Compound & Space group & System & Functional & Remark & Result \\
\hline
amorphous InGaZnO4 of low density (5.24 g/cm³) & - & Zn atom (bonded to 4 O; to 5 O without the defect; 2.55 Å from the defect) at an O vacancy with one H 4.2 Å away (charge -1; as H on metal; the missing O was bonded to 2 In and 1 Zn; the metals nearest to the vacant site are In at 1.6 Å, In at 1.8 Å, Zn at 2.2 Å, Zn at 2.6 Å and In at 3.4 Å) & r2SCAN & such values missed their lab check; a learned potential made the glass; metals trap two of the electrons, and in HSE06 such forms are almost never as stable as charge +1 & ⁶⁷Zn quadrupolar coupling constant C_Q -21.0 MHz; electric-field-gradient (EFG) asymmetry η 0.39 \\
bare W(110) & - & ordered monolayer of the phosphonic acid C6H2F5O3P (R-PO(OH)2 → RPO3H* + ½ H2, R = pentafluorophenyl), 4.04 molecules per nm², 2 per cell & rev-vdW-DF2 & not checked against measurements & SAM formation energy per molecule vs the unfunctionalized surface and gas-phase precursor (negative if exothermic) -3.13 eV; SAM formation energy per area vs the unfunctionalized surface and gas-phase precursor (favorable when negative) -12.6 eV/nm²; substrate work function before coating 5.07 eV \\
uncovered (0001) face of ruthenium & - & band of the rock of CH3 bonded to Al (the lower in wavenumber of 2 such; one mode per cell) at the reacting site after the step AlMe2(OiPr) → AlMe(OiPr)* + Me*, 1.0 nm² surface cell & rev-vdW-DF2 & not checked against measurements; the product may have lower forms & absolute IR intensity A per cell (E-field perpendicular to the surface) 0.3 km/mol \\
a-SiO₂ slab with a surface OH concentration of 4.1 per nm² & - & reaction O-H* + O-Ge(OH)3* → (O)2Ge(OH)2* + H2O (condensation; following O-H* + GeCl4 → O-GeCl3* + HCl and then O-GeCl3* + H2O → O-GeCl2(OH)* + HCl and then O-GeCl2(OH)* + H2O → O-GeCl(OH)2* + HCl and then O-GeCl(OH)2* + H2O → O-Ge(OH)3* + HCl; the grafted Ge is bonded to one O of the surface), cell area 1.45 nm² & transition-state theory on HSE06-D3(BJ)//r2SCAN+rVV10 with a CCSD(T) cluster correction & not checked against measurements; one patch of a glass that a learned potential made & common logarithm of the barrier-crossing rate coefficient in s⁻¹ at 100 °C 2.3; common logarithm of the barrier-crossing rate coefficient in s⁻¹ at 200 °C 4.3; common logarithm of the barrier-crossing rate coefficient in s⁻¹ at 300 °C 5.6; common logarithm of the barrier-crossing rate coefficient in s⁻¹ at 400 °C 6.5 \\
gaseous C2F3Cl & - & name: chlorotrifluoroethylene & G0W0@ωB97X-D3(BJ)//ωB97X-D3(BJ) & not checked against measurements & BE of occupied level 10 (levels counted from the highest, degeneracies grouped) 20.2 eV; BE of occupied level 11 (levels counted from the highest, degeneracies grouped) 20.6 eV; BE of occupied level 12 (levels counted from the highest, degeneracies grouped) 22.0 eV; BE of occupied level 13 (levels counted from the highest, degeneracies grouped) 25.4 eV; BE of occupied level 14 (levels counted from the highest, degeneracies grouped) 28.0 eV; BE of occupied level 15 (levels counted from the highest, degeneracies grouped) 39.1 eV \\
amorphous multicomponent oxide with In, Ga and Zn cations in a mole ratio of 1:1:4 & - & O atom (bonded to 2 In and 2 Zn; 3.58 Å from the defect) at an O vacancy (charge +2; the missing O was bonded to 2 In and 2 Zn; nearest metals Zn at 2.2 Å, Zn at 2.2 Å, Ga at 2.7 Å, In at 2.8 Å and In at 2.9 Å) & LAK on r2SCAN geometries & such values missed their lab check; a learned potential made the glass & electric quadrupole coupling constant C_Q of the O-17 nucleus 1.63 MHz \\
N on Si's site with added H near the interface of SiO2 on Si0.75Ge0.25(001) strained to Si & - & 8.1 angstroms inside the Si₀.₇₅Ge₀.₂₅ from interface 1 & HSE06 & one site in one model; the passivant doesn't stay bonded at the defect & net spin moment, q = 0 0.00 μ_B \\
Si–O bond cleavage in water of the SiON model cluster Si(NH₂)(OH)₂–OSiH₃ by HF₂⁻ accompanied by NH₄⁺ & - & reactants plus 3 explicit H2O, preformed etchant complex conc. 1 M, associative mechanism & ωB97M-V/SMD//B3LYP-D4 & this method missed its lab check & electronic energy of the post-reactive complex measured from the reactants at infinite separation -98.8 kJ mol⁻¹ \\
β-Si3N4(0001) with 6.0 Si-H and 6.0 NH per nm² & - & reacted O2 (turned into HO2 (with H from the slab, on Si)), adsorbed at an areal density of 0.67/nm² & r2SCAN on r2SCAN+rVV10 geometries & other products may be lower & vacuum-level shift upon adsorption (vs. the adsorbate-free surface) 0.41 eV \\
the reaction AlH(CH3)2* → AlH(CH3)* + CH3* on Al/Ni-terminated NiAl(110) precovered with 3.0 (EtCp) per nm² & - & 1.64 nm² cell & RPBE//rev-vdW-DF2 & the saddle has no imaginary mode on a rigid slab; any barrier to entering the layer is left out & TS energy vs. gas-phase reactant 0.20 eV \\
stibnite antimony trisulfide & Pnma & Br_{S} center, 4c site, 3-fold coordinated by antimony, average site–Sb distance 2.75 Å & HSE06 & this method missed its lab check & ε(-/+) − Ev 1.48 eV; Ec − ε(-/+) 0.36 eV \\
β-Ga2O3 & C2/m & Bi on Ga's site, on the Ga site with 6 O neighbours at a mean 2.00 Å, net spin 0 μB at charge +2 and 1 μB at charge +1 & HSE06 + one-dimensional multiphonon theory & the host also self-traps holes; other routes probably dominate; the repulsion is overstated; such values missed their lab check badly, and real capture can be far faster & hole capture cross-section σp at 300 K via direct multiphonon emission, defect charge q = +1 before capture 1.9e-23 cm²; hole capture cross-section σp at 450 K via direct multiphonon emission, defect charge q = +1 before capture 1.9e-22 cm²; hole capture coefficient Cp at 300 K by direct multiphonon capture, initial charge state +1 1.1e-16 cm³/s; Ea(σp) near 300 K, q = +1 before capture 0.15 eV \\
baddeleyite-type hafnium oxide & - & nearest-neighbor Nᵢ–Ti_{Hf} pair, charge +1, atom: Ti with 1 N at 2.01 Å and 7 O at 2.04 to 2.17 Å, part of the defect & r2SCAN & - & ground-state q_Bader(Ti) 2.22 e \\
surface reaction HCOOH* → HCO* + OH* on Rh(111) precovered with 1.9 (EtCp)/nm² & - & supercell area of 1.57 nm² & harmonic transition-state theory on optB88-vdW//rev-vdW-DF2 & the same calculation in rev-vdW-DF2 missed its lab check on clean surfaces' barriers & 200 °C forward rate constant, log10(k/s⁻¹) 8.6; 300 °C forward rate constant, log10(k/s⁻¹) 9.3; 400 °C forward rate constant, log10(k/s⁻¹) 9.7; 300 °C reverse rate constant per site at unit coverages, log10(k/s⁻¹) 7.7 \\
reaction Ti(N(CH3)2)2Cl2* + Si* → Ti(N(CH3)2)2Cl* + SiCl* on Si-terminated C54-TiSi2(111) precovered with 8.8 Si per nm² & - & supercell area of 1.82 nm² & optB88-vdW//rev-vdW-DF2 & the same calculation in rev-vdW-DF2 missed its lab check on clean surfaces' barriers; the search may have missed a lower arrangement of the layer; the barrier may be too low, as DFT didn't follow the whole path & Ea relative to separately adsorbed reactants 0.29 eV \\
gas-phase protolysis of cyclopentadienylindium(I) with CH₃OH to In(CH₃O) + CpH & - & - & ωB97M-V//ωB97X-D3(BJ) & - & heat of reaction ΔH at 298 K 69.5 kJ mol⁻¹; Gibbs free energy of reaction at 100 °C and 1 bar 59.8 kJ mol⁻¹; Gibbs free energy of reaction at 200 °C and 1 bar 58.1 kJ mol⁻¹; Gibbs free energy of reaction at 300 °C and 1 bar 56.5 kJ mol⁻¹; Gibbs free energy of reaction at 400 °C and 1 bar 55.1 kJ mol⁻¹ \\
the reactant complex of the gas-phase ligand exchange SiH2Br2 + AlH3 → SiH3Br + AlH2Br & - & singlet & r2SCAN-D4//ωB97X-D3(BJ) & not checked against measurements & enthalpy relative to the separated reactants at 298 K -36.6 kJ mol⁻¹ \\
fluorine-terminated bixbyite-type In₂O₃(111) with a F surface density of 3.4 nm⁻² & - & ligand transfer F* + Si(CH3)3(NMe2) → NMe2* + SiF(CH3)3, which hands NMe2 to a top In atom (originally bonded to 3 O and 3 F), 1.78 nm² supercell & HSE06-D3(BJ)//r2SCAN+rVV10 & r2SCAN+rVV10 missed its lab check on barriers; a higher saddle may lie on the way; the barrier may be largely the molecule's release from another site; the reagent may bind far more strongly at the surface's O & activation energy from the adsorbed state 1.76 eV \\
missing sulfur atom with 2 added fluorine atoms near the monolayer-MoS₂/amorphous-HfO₂ interface & - & 1.5 Å inside the MoS₂ monolayer, measured from interface 1 & HISS & one site in one model; not checked against measurements & passivation energy with atoms taken from or released to F₂ molecules, EF at mid-gap of 1L MoS₂ (negative exothermic) -7.01 eV; passivation reaction energy (negative if exothermic) from 2 HF, releasing H2 (Fermi level at mid-gap of monolayer MoS2) -0.93 eV \\
surface-fluorinated monoclinic HfO₂(1̄11) (F coverage: 18.3 atoms/nm²) & - & reaction Hf* + NMe3(g) → Hf(NMe3)* at a top Hf atom (originally bonded to 6 F; already out on the surface, 6.3 Å from its lattice site), reconstructed surface, 1.31 nm² cell & HSE06-D3(BJ)//r2SCAN+rVV10 & not checked against measurements; the surface has many rebuilt forms, and lower ones may exist; the surface is metastable, as it has a lower form & ΔE_rxn for the ligand-uptake step -1.80 eV \\
amorphous indium gallium oxide with an atomic In:Ga ratio of 1:5 & - & O atom (bonded to 3 Ga; 3.86 Å from the defect) at an O vacancy with one H 3.0 Å away (charge -1; as H on metal; the missing O was bonded to 3 Ga; the metals nearest to the vacant site are Ga at 1.4 Å, Ga at 1.7 Å, Ga at 2.2 Å, Ga at 3.5 Å and Ga at 3.5 Å) & r2SCAN & such values missed their lab check; a learned potential made the glass; metals trap two of the electrons, and in HSE06 such forms are almost never as stable as charge +1; includes a lasting rearrangement of the glass & electric quadrupole coupling constant C_Q of the O-17 nucleus 5.02 MHz; electric-field-gradient (EFG) asymmetry η 0.44 \\
Si₀.₅Ge₀.₅(100)(2×1) with one F per dimer atom & - & etch step (*Ge)GeF3 + H(g) → *Ge• + GeHF3(g) (H• breaking the last Ge-Ge back bond; once the site has reacted with 2 F2), 1.22 nm² supercell & r2SCAN+rVV10 & this method missed its lab check on barriers; no saddle was found; one random arrangement of the alloy; semilocal DFT tends to lower or remove radicals' barriers & ETS − EIS 0.00 eV \\
GaMe3 adsorbed on bare Ge(111), with adatoms and rest atoms (2×2) & - & adsorbed as the whole molecule, 0.60 per square nanometre & RPBE-D3//r2SCAN+rVV10 & the same calculation in r2SCAN+rVV10 missed its lab check; at best metastable, as a reacted form is lower in r2SCAN+rVV10 & adsorption energy E_ads (negative = exothermic) -0.61 eV \\
Cu at the coincidence interface of Rh(111) with TiN(001) & - & one solute atom per 1.00 nm², matched at 16:11 surface cells, rotated by 4.3°, TiN strained by 2.4% and -0.8% & r2SCAN & not checked against measurements; an idealized interface, with no sites tried inside the TiN & solute binding energy at the most stable site relative to a substitutional site in bulk Rh, negative if bound -0.25 eV \\
amorphous indium zinc oxide with an atomic In:Zn ratio of 1:5 & - & O atom (neighbours Zn at 1.88 Å (which has 4 O), Zn at 1.99 Å (5 O), Zn at 2.03 Å (5 O), Zn at 2.13 Å (5 O)), defect-free, melt-quenched sample 4 & r2SCAN & not checked against measurements; a learned potential made the glass & O 1s binding energy shift in the initial-state approximation, relative to the O mean in the pristine film -0.49 eV \\
the reaction ScBr3* + H* → ScBr2* + HBr* on Sc/Si-terminated ScSi(010) (axes c < a < b) & - & - & rev-vdW-DF2 & this method puts whole depositions too far uphill & energy of reaction with all species adsorbed separately 3.15 eV \\
amorphous multicomponent oxide with In, Ga and Zn cations in a mole ratio of 1:3:6 & - & O atom (bonded to 1 In, 1 Ga and 1 Zn; 3.28 Å from the defect) at an O vacancy holding one H (charge -1; as H on metal; the missing O was bonded to 1 In, 1 Ga and 2 Zn; nearest metals Zn at 1.9 Å, Zn at 2.0 Å, Ga at 2.0 Å, In at 2.2 Å and Zn at 2.8 Å) & r2SCAN & not checked against measurements; a learned potential made the glass; it may ionize in a larger cell; metals trap two of the electrons, and in HSE06 such forms are almost never as stable as charge +1; without the cell's charged background, about 0.2 eV higher per unit of positive charge; with the core hole its sign may differ & O 1s binding energy shift in the initial-state approximation, relative to the O mean in the pristine film -0.03 eV; initial-state O 1s core-level shift (CLS) from the same atom's binding energy in the pristine structure 0.01 eV \\
layered Ruddlesden-Popper perovskite Ba₄Ti₃O₁₀ & - & biaxially strained (001) film (0%), Fmm2 phase & PBEsol & not checked against measurements & calculated band gap 2.18 eV \\
a bilayer of GaSe-type In2SeTe (Se-In-In-Te from the bottom) in AbbA CaaC stacking & - & sites lettered from the bottom, anions in capitals & r2SCAN+rVV10 & - & vdW gap d_vdW (atomic plane to atomic plane) 3.269 Å; interlayer shear mode frequency in the rigid-layer approximation 11.6 cm⁻¹; interlayer breathing mode of rigid layers 21.0 cm⁻¹ \\
ordered Mg₀.₇₅Cd₀.₂₅Te & P4̄3m & Nb_{Cd} center, alloy with ordered site occupancies & HSE06 & a charge may not be stable & highest thermodynamically stable charge state 2 e \\
SiC (silicon carbide) & F4̄3m & uniaxial tension along [100] superimposed on a constant hydrostatic pressure of 8 GPa, other stress components relaxed, stress and strain relative to the hydrostatic state & RPBE & - & true stress σ at a tensile strain of 1% 3.31 GPa; true stress σ at a tensile strain of 2.5% 8.48 GPa; true stress σ at a tensile strain of 5% 17.5 GPa; true stress σ at a tensile strain of 7.5% 26.9 GPa; true stress σ at a tensile strain of 10% 36.5 GPa; true stress σ at a tensile strain of 12.5% 45.9 GPa \\
MgAl₂O₄ (amorphous) & - & reaction Al-O + HF → Al-F + H-O of one molecule with one Al-O bond, one typical scissile bond of 1.73 Å, first coordination shell of the attacked Al: 4 O, of the leaving O: 2 Al, 2 Mg at 118°, 127° and 130° from the bond & PBE0-D3(BJ) on r2SCAN+rVV10 geometries & a learned potential made the glass; the molecule falls apart with no barrier; the attacked bond doesn't fully break & calculated Γ-point band gap of the product supercell 6.03 eV \\